PBEsol run on potassium lithium copper chloride (KLiCu2Cl4) [I222] finished: formation energy per atom = -1.18 eV/atom
r²SCAN+rVV10 run on zirconium cobalt silicide (Zr3CoSi2) [Pnma] (remark: doubtful: it includes the strain energy of another functional's geometry) finished: formation energy per atom = -0.80 eV/atom
vdW-DF3-opt2 run on Ca10N4SeS3 [P1] finished: formation energy per atom = -1.52 eV/atom
PBEsol run on TiZrAg2Y2S8 [C2/m] finished: formation energy per atom = -1.42 eV/atom